DFT results

tetragonal Zn4SeS3 in #121 | G₀W₀@r2SCAN (with r2SCAN's spin-orbit coupling added) | calculated least direct gap by G0W0 with spin-orbit coupling 3.38 eV | calculated excess of the least direct gap over the band gap by G0W0 with spin-orbit coupling 0.00 eV